Calculated properties

Task: estimate the PBE0@PBE result for GeSiO4 (space group F-43m).
Answer: theoretical lowest direct bandgap 7.011 eV